Calculated properties

Task: estimate the HSE06 hybrid DFT result for Zn₂V₂C (space group R-3m, #166).
Answer: lowest ω_opt(Γ) (< 0 if imaginary) 80.69 cm^-1

Task: estimate the r2SCAN-L result for VRu2Si (space group Fm-3m) (at 2.5 GPa) (remark: not the ground state).
Answer: total magnetic moment per atom 0.25 μB/atom

Q: What does r2SCAN meta-GGA give for AuWSe₄ (space group P2/m, #10) (cell parameters taken from CrAuSe₄)?
A: The calculated band gap is 0.00 eV.

Task: estimate the HSE06 hybrid DFT result for GaInSTe₂ (space group Cc, #9) (under biaxial strain of -1.5% in the (001) plane, other dimensions fixed).
Answer: calculated band gap 2.12 eV

Task: estimate the r2SCAN meta-GGA result for RhMgKCl₆ (space group P312, #149) (cell parameters taken from RbMgRhCl₆).
Answer: lowest ω_opt(Γ) (< 0 if imaginary) 65.15 cm^-1, mean electronic dielectric constant ε∞ 2.889, polarization-averaged long-wavelength refractive index 1.700 and refractive index difference ne − no -0.193

Q: What does MACE-MPA-0 (machine-learned potential) give for Sr2IrPtCN (space group F222) (remark: doubtful: the cell and its end members may not have kept one structure)?
A: The mixing energy relative to Sr₂IrPtN₂ and Sr₂IrPtC₂ in the Pmmm structure is -44.24 meV atom⁻¹.

Task: estimate the PET-OMat-S (machine-learned potential) result for ScCd₂Ge (space group P4/mmm, #123).
Answer: lowest ω_opt(Γ) (< 0 if imaginary) 66.54 cm^-1

Q: What does r2SCAN meta-GGA give for Ir2AlGa (space group Fm-3m)?
A: The density of states within about 0.2 eV of the Fermi energy is 0.384 states/eV per atom, the Fermi-surface average of vF is 3.734 10⁵ m/s, the direction-averaged ωp is 4.536 eV and the (ρλ)_avg over directions is 21.09 10⁻¹⁶ Ω m².

Task: estimate the LAK result for Ni2AuIn (space group P4/mmm) (on the lattice of Pd2AuIn).
Answer: total magnetic moment per atom 0.30 μB/atom

Q: What does DFT (PBEsol) give for Sn₄HgSeTe₄ (space group I4mm, #107) (remark: doubtful: the cells may differ in a second way, such as a distortion that only some of them made, so their differences needn't come from the stated change; without LO-TO splitting)?
A: The highest phonon wavenumber at q = 0 (without LO–TO splitting) is 121 cm^-1.

Task: estimate the r2SCAN+D3(BJ) result for alpha-Sb₂Te₃ (+1.6% [1-100] uniaxial strain).
Answer: unit-cell edge length a 4.328 Å, c-axis length 30.73 Å, density 6.322 g/cm3, ⟨dNN⟩ 3.033 Å, shortest bond length from Te to its first coordination sphere 2.999 Å and longest Te–X distance (X = first-shell neighbor) 3.171 Å
Experimentally, unstrained Sb2Te3 (R-3m) has a density of 6.29 g/cm³ (solid at its melting point). Experimentally, unstrained Sb2Te3 (tellurantimony, R-3m) has a = 4.258, c = 30.516 Å.

Q: What does HSE06 hybrid DFT give for TiZr₄NbN₆ (space group P4mm, #99) (remark: doubtful: it includes the strain energy of another functional's geometry)?
A: The formation energy per atom is -1.68 eV per atom.

Q: What does optB88-vdW give for GaRuMg (space group Pmmm, #47)?
A: The incompressibility is 101 GPa.

Q: What does PET-OMat-S (machine-learned potential) give for ZnCuCa₂ (space group R3m, #160) (remark: doubtful: it includes the strain energy of another functional's geometry)?
A: The formation energy per atom is -0.17 eV per atom.

Task: estimate the r2SCAN meta-GGA result for CdSn3Se4 (space group P4/mmm) (+3% shear strain between [100] and [001]) (remark: without LO-TO splitting).
Answer: highest phonon wavenumber at q = 0 (without LO–TO splitting) 148 cm^-1

Task: estimate the HSE06 hybrid DFT result for PdTa₃ (space group Pm-3n, #223).
Answer: lowest ω_opt(Γ) (< 0 if imaginary) 70.69 cm^-1

Task: estimate the r2SCAN+D4 result for ordered Mg₀.₄Cd₀.₆Se₀.₄Te₀.₆ (space group Imm2, #44).
Answer: mean electronic dielectric constant ε∞ 6.019 and polarization-averaged long-wavelength refractive index 2.453

Task: estimate the PET-OMAD-S (machine-learned potential) result for rock-salt ScP (space group Fm-3m).
Answer: Hill-averaged shear modulus GH 60.15 GPa, isotropic Young's modulus in the Voigt–Reuss–Hill (VRH) scheme 150.1 GPa, C11 239.3 GPa, C12 28.78 GPa, C44 40.60 GPa and VRH Poisson's ratio 0.247

Task: estimate the r2SCAN meta-GGA result for Pd₂LaSrP₂ (space group P-3m1, #164).
Answer: formation energy per atom -1.31 eV per atom

Q: What does DFT (PBEsol) give for CsAlSe2 (space group C2/c) (remark: without LO-TO splitting)?
A: The highest phonon wavenumber at q = 0 (without LO–TO splitting) is 434 cm^-1.

Q: What does DFT (PBEsol) give for BaCa3Se4 (space group P4/mmm) (at 6 GPa)?
A: The mean atomic volume is 25.4 Å³ per atom.

Task: estimate the r2SCAN meta-GGA result for Al₄NP₂Sb (space group P-4m2, #115).
Answer: unit-cell edge length a 3.823 Å, c-axis length 10.46 Å, density 3.321 g/cm3 and ⟨dNN⟩ 2.269 Å

Task: estimate the DFT (PBEsol) result for TaNi3Al2 (space group P4/mmm) (on the lattice of TaIr3Al2).
Answer: ρλ along the c-axis 10.06 10⁻¹⁶ Ω m²

Q: What does HSE06 hybrid DFT give for In3GaAlP5 (space group Cm) (at 4 GPa)?
A: The mean atomic volume is 22.4 Å³ per atom.